First-principles data

## ScZr9In2 (P4/mmm, no. 123), substitutional Sn on the In site, 1 in 4
DFT (PBEsol) results
substitution energy E_sub: -0.56 eV

## BiGaTeO6 (P312), (11-20) surface, 10.4 Å film
DFT (PBEsol) results
E_vac − E_CBM: 5.07 eV

## Ga2AlAs3 (C2, no. 5)
PET-OMAD-S+D3(BJ) (machine-learned potential) results
isotropic shear modulus μ (Hill approximation): 37.35 GPa
Hill-averaged Young's modulus: 95.14 GPa
VRH Poisson's ratio: 0.274
Vickers hardness predicted by an empirical model: 5.640 GPa
polycrystalline P-wave velocity: 4.947 km s⁻¹
speed of sound (shear waves, polycrystal): 2.762 km s⁻¹

## YScAsSe (R3m), neutral Y vacancy, 52-atom cell, from the pure elements
r2SCAN+SOC results
remark: doubtful: it includes the strain energy of another functional's geometry
ΔEf: 2.53 eV